Calculated properties

Q: What does PBEsol give for CuNi3In2 in P-6m2?
A: The crystallographic density D$_{x}$ is 8.449 g cm⁻³, the avg. NN distance r$_{NN}$ is 2.486 Å, the a is 5.085 Å, the lattice parameter c is 4.118 Å and the mean Cu-site bond distance (CN = 9) is 2.641 Å.